Task: estimate the TPSS result for NaCl-type KI.
Answer: Voigt–Reuss–Hill shear modulus 5.28 GPa, modulus of elasticity (Hill average) 13.34 GPa, single-crystal elastic constant C11 21.33 GPa, single-crystal elastic constant C12 3.44 GPa and single-crystal elastic constant C44 3.65 GPa
As measured, it has a shear modulus of 6.21 GPa, a Young's modulus of 14 GPa, a C11 of 27.4 GPa (cubic, single crystal, 298 K), a C12 of 4.3 GPa (rocksalt) and a C44 of 3.64 GPa (cubic, single crystal, 300 K).

Q: What does GLLB-SC give for SnZnO2 [P4mm] (at 6 GPa)?
A: The electron effective mass m* is 0.48 m_e.